Simulation summary

We ran optB88-vdW//rev-vdW-DF2 on surface decomposition of CH₃C(C)N* to CH₂C(C)N* + H* on the Al termination of Al₃Ta(110) (remark: the same calculation in rev-vdW-DF2 missed its lab check) and found that its activation barrier from the adsorbed reactant is 1.46 eV.

When H–Si bond scission of SiH* to H* + Si* over Ir(111) is calculated with rev-vdW-DF2 (remark: this method missed its lab check; the saddle is mainly another motion than the bond's breaking), the activation barrier from the adsorbed reactant is 0.69 eV.